formula	space group	theory	result
Zr3GeO8	I-42m	HSE06	theoretical smallest direct gap 5.92 eV; theoretical E_g^SOC 5.72 eV
Ti5Mo	P4/mmm	r²SCAN	V_zz at the Mo nucleus 3.93 ×10²¹ V/m²; (V_xx − V_yy)/V_zz at the Mo site 0.00; modulus of the molybdenum nuclear quadrupole coupling e²Qq/h 2.09 MHz; position of the highest-frequency peak in the molybdenum NQR spectrum 0.628 MHz